First-principles data

Calculations on monoclinic Hf2TaNbWC5 [Cm, monoclinic] with PET-OMat-S (machine-learned potential) yield a formation enthalpy of -0.63 eV per atom. Calculations on a (11-20) film of ScB2 (about 11 Å thick, with Zr for the outermost Sc) with GGA-PBEsol yield a calculated band gap of 0.00 eV. Calculations on a Cu_Pd center in palladium (site fraction 1/27) with GGA-PBEsol yield a unit-cell edge length a of 3.867 Å, a ⟨d⟩ from the doped site to its 12 NNs of 2.709 Å and a change in cell volume per atom of -0.718 %. With WC, we obtain for a slab model of the (100) surface of MgPb (slab thickness of about 11 Å, indexed in the ordered cell, Mg atoms nearest the surface replaced with Li) a calculated band gap of 0.00 eV.